First-principles data

At the DFT (r2SCAN) level, VFe₅Al₄ [P4/mmm, no. 123] shows a mean net atomic charge of V from Bader analysis of 1.00 e, a mean net atomic charge of Fe from Bader analysis of -1.24 e and a mean net atomic charge of Al from Bader analysis of 1.30 e. At the DFT (r2SCAN) level, NiSbP [P2₁3, no. 198] shows a mean net atomic charge of Ni from Bader analysis of -0.04 e, a mean net atomic charge of Sb from Bader analysis of 0.52 e and a mean net atomic charge of P from Bader analysis of -0.47 e. At the DFT (r2SCAN) level, zinc hexafluorozirconate [R3̄, no. 148] shows a mean net atomic charge of Zn from Bader analysis of 1.57 e, a mean net atomic charge of Zr from Bader analysis of 2.91 e and a mean net atomic charge of F from Bader analysis of -0.75 e. At the r2SCAN+rVV10 level, C₅H₄N₂O₄Zn [P2₁/c, no. 14] shows a mean net atomic charge of Zn from Bader analysis of 1.40 e, a mean net atomic charge of C from Bader analysis of 1.08 e, a mean net atomic charge of O from Bader analysis of -1.26 e, a mean net atomic charge of N from Bader analysis of -1.35 e and a mean net atomic charge of H from Bader analysis of 0.23 e. According to r2SCAN+rVV10, Tl₂PbHfCl₈ [P2/m, no. 10] has a mean net atomic charge of Tl from Bader analysis of 0.77 e, a mean net atomic charge of Pb from Bader analysis of 1.36 e, a mean net atomic charge of Hf from Bader analysis of 2.49 e and a mean net atomic charge of Cl from Bader analysis of -0.67 e. According to DFT (r2SCAN), Ba₃Au₂Sn₄ [C2/m, no. 12] has a mean net atomic charge of Ba from Bader analysis of 1.32 e, a mean net atomic charge of Au from Bader analysis of -1.06 e and a mean net atomic charge of Sn from Bader analysis of -0.46 e. At the DFT (r2SCAN) level, Dy₄CrGa₁₂ [Im3̄m, no. 229] shows a mean net atomic charge of Dy from Bader analysis of 1.44 e, a mean net atomic charge of Cr from Bader analysis of 0.46 e and a mean net atomic charge of Ga from Bader analysis of -0.52 e. According to DFT (r2SCAN), La₂Rh₄BiSb₃ [P4̄m2, no. 115] has a mean net atomic charge of La from Bader analysis of 1.60 e, a mean net atomic charge of Rh from Bader analysis of -0.81 e, a mean net atomic charge of Bi from Bader analysis of 0.16 e and a mean net atomic charge of Sb from Bader analysis of -0.04 e. According to r2SCAN+rVV10, C14H14O3P2S [P-1] has a mean net atomic charge of C from Bader analysis of -0.25 e, a mean net atomic charge of H from Bader analysis of 0.09 e, a mean net atomic charge of P from Bader analysis of 3.40 e, a mean net atomic charge of O from Bader analysis of -1.54 e and a mean net atomic charge of S from Bader analysis of 0.05 e. According to DFT (r2SCAN), SrAl2 [P4/nmm] has a mean net atomic charge of Sr from Bader analysis of 1.26 e and a mean net atomic charge of Al from Bader analysis of -0.63 e. At the DFT (r2SCAN) level, Sr3Zn3Ga8 [C2/m] shows a mean net atomic charge of Sr from Bader analysis of 1.32 e, a mean net atomic charge of Zn from Bader analysis of -0.26 e and a mean net atomic charge of Ga from Bader analysis of -0.40 e. At the DFT (r2SCAN) level, Zr2Al4C5 [R-3m] shows a mean net atomic charge of Zr from Bader analysis of 2.03 e, a mean net atomic charge of Al from Bader analysis of 2.37 e and a mean net atomic charge of C from Bader analysis of -2.70 e. At the r2SCAN+rVV10 level, CaH₄I₂O₁₀·4H₂O [C2/c, no. 15] shows a mean net atomic charge of Ca from Bader analysis of 1.67 e, a mean net atomic charge of H from Bader analysis of 0.64 e, a mean net atomic charge of I from Bader analysis of 3.59 e and a mean net atomic charge of O from Bader analysis of -1.18 e. At the r2SCAN+rVV10 level, Ba₂ThPuS₆ [P2₁/c, no. 14] shows a mean net atomic charge of Ba from Bader analysis of 1.52 e, a mean net atomic charge of Th from Bader analysis of 2.36 e, a mean net atomic charge of Pu from Bader analysis of 1.99 e and a mean net atomic charge of S from Bader analysis of -1.23 e. According to DFT (r2SCAN), BaCa₂AgF₈ [P1̄, no. 2] has a mean net atomic charge of Ag from Bader analysis of 1.26 e, a mean net atomic charge of Ba from Bader analysis of 1.70 e, a mean net atomic charge of Ca from Bader analysis of 1.71 e and a mean net atomic charge of F from Bader analysis of -0.80 e. According to DFT (r2SCAN), Sc3Pd2Si4 [C2/m] has a mean net atomic charge of Sc from Bader analysis of 1.57 e, a mean net atomic charge of Pd from Bader analysis of -1.10 e and a mean net atomic charge of Si from Bader analysis of -0.63 e.